BaGe2O5 (space group Cmce) by PBEsol -> formation energy per atom -2.13 eV atom⁻¹
larnite (dicalcium silicate) by r²SCAN -> formation energy per atom -3.31 eV atom⁻¹ [expt.: formation enthalpy = -538 kcal/mol, or -3.333 eV/atom (β, single crystal, 298 K)]